Crystal & Space group & System & Theory & Remark & Result \\
\hline
RhNi2Te6 & P-31m & (10-10) slab, 11.6 Å film & HSE06 & doubtful: the cells may differ in a second way, such as a distortion that only some of them made, so their differences needn't come from the stated change & density of states within about 0.2 eV of the Fermi level 0.291 states/eV per atom \\
Ni3GeS2Se2 & C2 & Cu incorporated on the Ni sublattice (site 2 of 2), 1 in 12 & r²SCAN & - & lattice constant a 11.77 Å; lattice constant b 5.243 Å; lattice constant c 5.257 Å; mean distance from the doped site to its 4 nearest neighbours 2.315 Å; change in volume per atom 0.668 % \\
TiPdNiAu & I-4m2 & - & PBEsol & - & volume 14 Å³/atom \\
Cs3IrH6 & Fm-3m & (110) slab, 9.5 Å film & HISS+SOC & - & electron affinity 1.5 eV \\
Cu4As & I4/m & (100) slab, 8.7 Å film & BEEF-vdW & doubtful: it includes the strain energy of another functional's geometry & surface energy 0.9 J/m2 \\
Ti4TaAl2C3 & R3m & Cl incorporated on the C sublattice (site 3 of 3), 1 in 12 & r²SCAN+D3(BJ)-ATM+SOC & - & density of states within about 0.4 eV of the Fermi level 0.358 states/eV per atom \\
Cd2OS & P3m1 & neutral Cd vacancy (next to 1 O), 36-atom cell & r²SCAN & doubtful & net spin moment of the cell 0.500 μB; largest spin moment on one atom 0.126 μB \\
SrV3O8 & C2/m & - & HISS & - & largest spin moment on one atom 0.842 μB \\